First-principles data

Ba3In2As3P in C2 by HSE06 (remark: doubtful: it includes the strain energy of another functional's geometry) => ΔE_mix vs. C2/c Ba3In2P4 and C2/c Ba3In2As4 -6.669 meV atom⁻¹